{"compound": "Eu7Au3", "space_group": "P63mc", "method": "r2SCAN meta-GGA", "net magnetic moment μ [μB per atom]": 5.22}
{"compound": "SnAg5Sr6", "space_group": "Cmmm, No. 65", "method": "r2SCAN meta-GGA", "occupation n_4d per Ag atom": 9.9, "occupied Ag 4d band centre relative to E_F [eV]": -4.84, "occupation n_5s per Sn atom": 1.7, "occupied Sn 5s band centre relative to E_F [eV]": -6.90, "occupation n_5p per Sn atom": 4.2, "occupied Sn 5p band centre relative to E_F [eV]": -1.29}
{"compound": "ZnPd2CaSr", "space_group": "Imm2, No. 44", "method": "r2SCAN meta-GGA", "spectral extent of optical hyperbolicity [eV]": 0.00, "average imaginary part of the interband relative permittivity (800–2500 nm)": 26}
{"compound": "Al2Cu4Zr", "space_group": "P2_1/m, No. 11", "method": "r2SCAN meta-GGA", "spectral extent of optical hyperbolicity [eV]": 0.00, "average imaginary part of the interband relative permittivity (800–2500 nm)": 44}
{"compound": "ZnBiNaCl6", "space_group": "P-31c, No. 163", "method": "r²SCAN+rVV10", "mean energy of the filled chlorine 3p states measured from the valence band edge [eV]": -1.67}
{"compound": "Lu7Te", "space_group": "Cmcm, No. 63", "method": "r2SCAN meta-GGA", "orbital-resolved DOS at E_F for Lu 5d (eV⁻¹ per Lu atom)": 0.99, "orbital-resolved DOS at E_F for Lu 4f (eV⁻¹ per Lu atom)": 0.002, "orbital-resolved DOS at E_F for Te 5s (eV⁻¹ per Te atom)": 0.009, "orbital-resolved DOS at E_F for Te 5p (eV⁻¹ per Te atom)": 0.075}
{"compound": "VTi2S6", "space_group": "P-1, No. 2", "method": "r²SCAN+rVV10", "logarithmic derivative of the magnetic moment with respect to volume": 0.13, "B [GPa]": 32.7}
{"compound": "USiPO", "space_group": "Pmc2_1, No. 26", "method": "r2SCAN meta-GGA", "average volume per atom [Å3/atom]": 19.3}
{"compound": "Tl2WBr4Cl2", "space_group": "C2/m", "method": "r²SCAN+U+rVV10 shifted to the HSE06 gap", "calculated E_onset − E_g [eV]": 1.04, "absorption threshold for vertical transitions at α = 10 μm⁻¹ [eV]": 3.41, "direct optical absorption coefficient α at λ = 589 nm [per μm]": 1.1, "η_max of an ideal 0.5 μm thick solar cell (direct transitions only) [%]": 9.2}
{"compound": "PbSr", "space_group": "Cmcm, No. 63", "method": "r2SCAN meta-GGA", "density of states at the Fermi energy [per eV per atom]": 0.34}
{"compound": "Cs3Ti2Cl9", "space_group": "P63/mmc", "method": "HSE06 hybrid DFT", "calculated VBM–CBM gap [eV]": 2.71}
{"compound": "alpha-LiUO2(AsO4)", "space_group": "P-1", "method": "r2SCAN meta-GGA", "hole effective mass at 12° from the a axis [m_0]": 14, "effective hole mass 6° away from the [1−10] direction [m_0]": 27, "effective mass of holes at 6° to the ab-plane normal [m_0]": 45}
{"compound": "Ir3WTi4", "space_group": "P4/mmm, No. 123", "method": "r2SCAN meta-GGA", "DOS(E_F) (with SOC) [per eV per atom]": 0.77, "cohesive energy with SOC [eV atom⁻¹]": 6.39}
{"compound": "TmTbNa2Se4", "space_group": "P2/m, No. 10", "method": "r²SCAN+rVV10 shifted to the HSE06 gap", "n(589 nm, E ⊥ ab)": 2.40, "b-axis refractive index at 589 nm": 2.58, "refractive index at 589 nm for light polarized along a": 2.58}
{"compound": "Rh2Co3Ca2B4", "space_group": "Fmmm, No. 69", "method": "r2SCAN meta-GGA", "mean Bader effective charge Q_B of Ca [e]": 1.38, "mean Bader effective charge Q_B of Co [e]": -0.14, "mean Bader effective charge Q_B of Rh [e]": -0.43, "mean Bader effective charge Q_B of B [e]": -0.37}
{"compound": "NpCaRa2O6", "space_group": "C2/m, No. 12", "method": "r²SCAN+U", "mean Ra Bader volume [Å3]": 26.9, "mean Ca Bader volume [Å3]": 11.3, "mean Np Bader volume [Å3]": 13.5, "mean O Bader volume [Å3]": 14.8}